| formula | symmetry | case | method | result |
|---|---|---|---|---|
| trigonal Se | P3221 | -2.25% uniaxial strain along [11-20] | PBE+D3(BJ) | electron effective mass m* 0.09 m_e |
| Cu2Cl3 | R-3c | - | SevenNet-l3i5 (machine-learned potential) | enthalpy of formation -0.48 eV per atom |